DFT results

## LiZrRhSn (F-43m), (110) surface plane, d_slab = 4.5 Å
PBEsol results
remark: doubtful: the gap is so narrow that the bands may be crossed or inverted
theoretical minimum direct band gap: 0.294 eV